First-principles data

Within HSE06@PBE, trigonal Zn2SnSe2Te (P3m1, #156) (at 1.5 GPa) is found to have a theoretical minimum direct energy gap of 0.791 eV. trigonal CdZnO2 (P3m1, #156) (-2% uniaxial strain along [0001]) was studied in GGA-PBEsol, where its atomic volume equals 14 Å3/atom. Within PET-OMAD-S (machine-learned potential), hexagonal InGaBiI (P6_3mc, #186) is found to have a formation enthalpy of -0.1 eV atom⁻¹. Within GGA-PBEsol, trigonal Cd6S4SeTe (P3m1, #156) is found to have a bulk elastic modulus of 55 GPa. Within r²SCAN, Sr2HfTiO6 (Pmm2) (-1.5% biaxial strain in the (001) plane) is found to have an a of 3.966 Å, a b lattice parameter of 7.851 Å, a cell length c of 4.111 Å, a theoretical density of 6.456 g/cm^3, a mean nearest-neighbor separation of 2.084 Å and a shortest center-to-vertex distance in the Sr coordination polyhedron of 2.689 Å. rhombohedral LaGaIn2O6 (R3, #146) was studied in GGA-PBE, where its effective mass of electrons equals 0.25 m₀. cubic Cs2RbBiF6 (Fm-3m, #225) was studied in LDA, where its frequency of the lowest Γ-point optical mode (negative values denote imaginary frequencies) equals -97.34 cm^-1. Within GGA-PBE, rhombohedral TlScSSe (R3m, #160) is found to have a direction-averaged hole mass m_h (harmonic mean) of 0.263 m₀. InGaO3 (R3c) (+1.5% biaxial strain in the (11-20) plane) was studied in GGA-PBE, where its E(ε) − E(0) equals 3.639 meV/atom and its mean in-plane stress σ_∥ (positive = tensile) equals 3.534 GPa. NaCl-type TlI was studied in r²SCAN+SOC, where its theoretical bandgap energy equals 2.1 eV. In experiments on TlI (Cmcm), the band gap is 2.8 eV. Within GGA-PBE, orthorhombic GeZr2SiO8 (Cmm2, #35) (remark: without LO-TO splitting) is found to have a highest Γ-point phonon frequency of 800 cm^-1. Within HSE06@PBE, tetragonal NaBiGe2P4 (I-4, #82) is found to have a theoretical bandgap energy of 0.4 eV. Ti5C2N3 (R-3m) (-2% biaxial strain in the (0001) plane) was studied in MACE-MPA-0 (machine-learned potential), where its E(ε) − E(0) equals 15.17 meV/atom and its mean in-plane stress σ_∥ (positive = tensile) equals -12.77 GPa. rhombohedral ZnPbPAs (R3m, #160) was studied in PET-OMat-S (machine-learned potential), where its atomic volume equals 26 Å3/atom. trigonal Ga4Te2SeS (P3m1, #156) (-1.2% biaxial strain in the (0001) plane) was studied in PBE+D3(BJ), where its frequency of the lowest Γ-point optical mode (negative values denote imaginary frequencies) equals 19.35 cm^-1. Within MACE-MPA-0 (machine-learned potential), orthorhombic InAl4As4Sb (Imm2, #44) (-2.4% uniaxial strain along [100]) is found to have an atomic volume of 25 Å3/atom.